Calculations on the neutral lanthanum vacancy (VLa) in LaCr2Si2C (space group P4/mmm, No. 123) (supercell size: 24 atoms, reference: pure elements) with PBEsol yield an energy of formation of 4.6 eV.